First-principles data

As3 K1 Mn4 (P4/mmm, no. 123), double counting: fixed, bands: r2scan, kelvin: 600 by r²SCAN+DMFT at 600 K with a fixed double counting, paramagnetic, with an assumed rate for phonons -> resistivity at 600 K by DMFT 825 μΩ cm, paramagnet's Seebeck coefficient at 600 K by DMFT 0.0 μV/K
Hf3 V1 (Cmcm, no. 63) by r²SCAN, from the Fermi surface -> mean plasma frequency 2.11 eV
siliceous ferrierite (SiO2) (Immm, no. 71) by DFT-r2SCAN -> electronic permittivity by r2SCAN 1.88; vs observed: SiO2 (amorphous): electronic permittivity 2.13 (293 K, square of refractive index)
Li1 S2 V1 (C2/m, no. 12) by Boltzmann equation in r²SCAN -> share of the lattice thermal conductivity that is tunnelling between modes at 300 K by the Boltzmann equation in r2SCAN 5.58 %, mean width of the phonons, as a share of their frequency, in r2SCAN at 300 K 2.8 %
O2 Ti1 V1 (Pbcm, no. 57) by r²SCAN+U -> shear modulus 113 GPa, Young's modulus 276 GPa
Mg2Ta2V2O9 (P-3c1) by DFT-r2SCAN -> volume 11 Å³/atom
Hf4 S1 (P2/c, no. 13) by linear response in r²SCAN -> electron-phonon coupling λ in r2SCAN 0.51
Ca1 O4 V2 (P2_1, no. 4), double counting: following, kelvin: 600 by PBEsol+DMFT at 600 K -> magnetic ions' share of the states at the poorer edge of the gap by DMFT, taken as 0 if there is no gap or a wide band sets it 0.00 %
La1 O6 Pt1 Ta1 (P312, no. 149), (2-1-12) surface plane by DFT-r2SCAN -> surface energy 1.3 J/m2
Cu2 Hf1 Mg1 O4 (C2/m, no. 12), temperature: 300 by Boltzmann equation in the hybrid HSE06 -> mean lattice thermal conductivity at 300 K by the Boltzmann equation in HSE06 13.10 W/(m K), lattice thermal conductivity in HSE06 at 300 K in the worst direction 7.00 W/(m K), ratio of the best direction's lattice thermal conductivity to the worst's at 300 K by the Boltzmann equation in HSE06 2.82, mean width of the phonons, as a share of their frequency, at 300 K by the Boltzmann equation in HSE06 1.90 %, share of the lattice thermal conductivity that is tunnelling between modes at 300 K by the Boltzmann equation in HSE06 1.63 %
TiCuAu3 (Cm), pair: Au Cu by PET-OMATPES, in a cluster expansion on structures that the potential relaxed and DFT didn't -> share of antisites at 1000 K by a learned potential's cluster expansion 75 %, ordering energy by a learned potential's cluster expansion 11 meV per atom
Ag8 F6 S1 (R-3, no. 148) by DFT-r2SCAN -> volume 16 Å³/atom